Computed values

Task: estimate the r²SCAN+U result for tetragonal strontium lanthanum manganese oxide Sr2La2Mn4O11 (I4/mmm, no. 139).
Answer: magnetic moment 0.00 μB/atom

Task: estimate the r2SCAN result for Sr6Zn2In (Immm).
Answer: magnetic moment 0.01 μB/atom

Q: What does r2SCAN give for hexagonal intermetallic VCrCo6 (P-6m2, no. 187)?
A: The magnetic moment is 0.43 μB/atom.

Task: estimate the r2SCAN result for hexagonal titanium iron germanide TiFe6Ge6 (P6/mmm, no. 191).
Answer: magnetic moment 0.00 μB/atom

Q: What does r2SCAN give for orthorhombic intermetallic ScZr4In (Cmmm, no. 65)?
A: The magnetic moment is 0.14 μB/atom.

Q: What does r2SCAN give for Sc2HfCo9 (R-3m)?
A: The magnetic moment is 0.99 μB/atom.

Q: What does r2SCAN give for cubic intermetallic ZrCoIrAl (F-43m, no. 216)?
A: The magnetic moment is 0.00 μB/atom.

Q: What does r²SCAN+U give for tetragonal rubidium potassium neptunium oxide RbKNpO4 (I4mm, no. 107)?
A: The magnetic moment is 0.00 μB/atom.